crystal	space group	case	functional	result	measured
Mn3Si	Pm-3n	-	HSE06	D(E) averaged from about 0.2 eV below to about 0.2 eV above EF 0.398 states/eV per atom; spin polarization near the Fermi level -27.76 %; largest on-site spin moment 4.047 μ_B	Mn3Si (DO3, Fm-3m): ordered moment = 1.7 μB (for Mn, B site, neutron diffraction)
Mg2La2Sb2O	I4/mmm	-	LDA	D(E) averaged from about 0.2 eV below to about 0.2 eV above EF 0.560 states/eV per atom	-
Co5CuAl4	P4/mmm	at 10 GPa	r2SCAN+rVV10	D(E) averaged from about 0.2 eV below to about 0.2 eV above EF 0.517 states/eV per atom; spin polarization near the Fermi level -53.28 %; largest on-site spin moment 0.876 μ_B	-
lanthanum cobaltite (LaCoO3)	Imma	-	r2SCAN	D(E) averaged from about 0.2 eV below to about 0.2 eV above EF 0.105 states/eV per atom; spin polarization near the Fermi level 96.90 %; largest on-site spin moment 1.875 μ_B	-